HSE06 gives cubic AgPF6 (silver hexafluorophosphate) (Fm-3m) a computed energy gap of 5.47 eV.